Calculated properties

1. Li2CdFeF6 (#1): r2SCAN+U E_form -2.74 eV/atom
2. YbUPo4 (#44): r2SCAN+rVV10 E_form -0.85 eV/atom
3. ZnCr2VO6 (#1): r2SCAN+U E_form -2.25 eV/atom
4. La3CoIn (#221): r2SCAN meta-GGA E_form -0.30 eV/atom